{"compound": "Ag24Mg7VF48", "space_group": "P-1", "method": "DFT-r2SCAN", "density [g/cm³]": 5.82, "energy above competing phases [meV/atom]": 34, "cohesive energy [eV/atom]": 3.60, "states at Fermi level [per eV per atom]": 0.31}
{"compound": "Hf2Ni12P7", "space_group": "P-6", "method": "DFT-r2SCAN", "density [g/cm³]": 8.66, "energy above competing phases [meV/atom]": -18, "cohesive energy [eV/atom]": 5.13, "states at Fermi level [per eV per atom]": 0.33}
{"compound": "CsAg3Cu4Al8Te16", "space_group": "I-4", "method": "DFT-r2SCAN", "density [g/cm³]": 5.07, "energy above competing phases [meV/atom]": 104, "cohesive energy [eV/atom]": 3.21}
{"compound": "Ga2BiP", "space_group": "I-42d", "method": "DFT-r2SCAN", "density [g/cm³]": 6.22, "energy above competing phases [meV/atom]": 60, "cohesive energy [eV/atom]": 3.05}
{"compound": "WRu2Zn", "space_group": "Fm-3m", "method": "DFT-r2SCAN", "density [g/cm³]": 13.36, "energy above competing phases [meV/atom]": -88, "cohesive energy [eV/atom]": 5.68, "states at Fermi level [per eV per atom]": 0.11}
{"compound": "SmCu2Si2", "space_group": "I4/mmm", "method": "DFT-r2SCAN", "density [g/cm³]": 6.92, "energy above competing phases [meV/atom]": -89, "states at Fermi level [per eV per atom]": 0.24}
{"compound": "ZnGa2GeN4", "space_group": "Pmn21", "method": "DFT-r2SCAN", "density [g/cm³]": 6.10, "energy above competing phases [meV/atom]": -1, "cohesive energy [eV/atom]": 4.27}
{"compound": "potassium perchlorate (KClO4)", "space_group": "Pnma", "method": "DFT-r2SCAN", "density [g/cm³]": 2.57, "energy above competing phases [meV/atom]": 48, "cohesive energy [eV/atom]": 2.94, "experimental value": "density 2.52 g/cm³ (rhombic, 283 K)"}
{"compound": "AgCuZnSiTe4", "space_group": "I-4", "method": "r²SCAN+rVV10", "density [g/cm³]": 5.80, "energy above competing phases [meV/atom]": 2, "cohesive energy [eV/atom]": 3.16}
{"compound": "ZrNbC2", "space_group": "R-3m", "method": "DFT-PBEsol", "density [g/cm³]": 7.33, "energy above competing phases [meV/atom]": -3, "states at Fermi level [per eV per atom]": 0.31}
{"compound": "Ni32SiN16", "space_group": "I4/mmm", "system": "no spin", "method": "DFT-r2SCAN", "density [g/cm³]": 7.72, "cohesive energy [eV/atom]": 4.56, "states at Fermi level [per eV per atom]": 0.78}
{"compound": "Zr36CrGe17N18", "space_group": "Amm2", "method": "DFT-PBEsol", "density [g/cm³]": 7.19, "energy above competing phases [meV/atom]": 128, "states at Fermi level [per eV per atom]": 0.42}